Task: estimate the LDA result for Sr<sub>2</sub>ZrRuO<sub>6</sub> [I4/m, tetragonal] (uniaxial strain ε = +1.5% along [100]).
Answer: net magnetic moment μ 0.20 μB/atom

Task: estimate the PBE+U result for Mn<sub>2</sub>Ni<sub>3</sub>O<sub>8</sub> [C2/m, monoclinic].
Answer: net magnetic moment μ 0.77 μB/atom

Q: What does PBE give for FePd<sub>6</sub>In [P4/mmm, tetragonal]?
A: The net magnetic moment μ is 0.55 μB/atom.

Q: What does PBEsol give for fluorite-type chromium dihydride (remark: not the ground state)?
A: The net magnetic moment μ is 0.28 μB/atom.